First-principles data

MgAl2Ge2Se6 [I-42m] by HSE => calculated band gap 2.62 eV
tetragonal Ruddlesden-Popper Sr3Hf2O7 [I4/mmm] by r²SCAN => shear modulus G 86 GPa, Young's modulus 216 GPa
NaTaO2 [P63/mmc] by DD-r2SCANH with spin-orbit coupling => calculated band gap 2.60 eV
CuZn with 6% V substituted for Zn by PBE => anti-phase boundary (APB) energy on the primary slip plane 92 mJ/m², APB energy on the cross-slip plane 39 mJ/m², relative lattice constant change Δa/a due to the solute 0.173 %
AcSBr [Pnma] by r2SCAN+rVV10 => magnetization M 0.00 μB per atom
RaZnOS [Cmcm] by r²SCAN => calculated band gap 2.63 eV
beta-Y2Si2O7 [C2/m] by r²SCAN => ρ_calc 4.01 g/cm3, ΔE vs. competing phases -23 meV/atom, E_coh per atom 6.91 eV/atom; vs experiment: density 4.05 g/cm³ (keiviite, monoclinic, thortveitite group)
BaTh3Cu2Ge4 [R-3m] by PET-OMat, on slabs that it relaxed and DFT didn't => average surface energy of the equilibrium crystal shape from slabs relaxed only with a machine-learning potential 0.77 J m⁻², Wulff area fraction of the predominant crystal form, from slabs optimized solely with a machine-learned interatomic potential 74 %, flatness of the Wulff polyhedron from surface slabs optimised solely by an ML potential 1.54, elongation of the equilibrium crystal habit, based on surface slabs optimised with a machine-learned potential alone 1, sphericity Ψ of the Wulff construction from MLIP-relaxed slabs without DFT relaxation 0.83
KBaAs [F-43m] by r²SCAN => ρ_calc 3.51 g/cm3, ΔE vs. competing phases 19 meV/atom, E_coh per atom 2.89 eV/atom
CaLaPtGe [Amm2] by r²SCAN => ρ_calc 7.37 g/cm3, E_coh per atom 4.86 eV/atom, DOS at the Fermi level 0.781 per eV per atom
MnBrCl [P3m1] by HSE06+D3 => volume per atom 23.9 Å^3/atom
Ca3La8N9H2 [C2/m] by r2SCAN+rVV10 => DOS at the Fermi level 0.167 per eV per atom
LuThAsTe2 [Cmcm] by r²SCAN => volume per atom 29.9 Å^3/atom
H3CO–Si–Si(NH)–Cl dimers at +1.5% strain by GGA-PBE => strain plus steric repulsion energy 1.01 eV per dimer, ionisation energy 4.46 eV
CeOSe [P4/nmm] by r²SCAN => volume per atom 18.1 Å^3/atom
ZnGaAsI [P63/mmc] by HSE06+D3 => heat of formation -0.37 eV/atom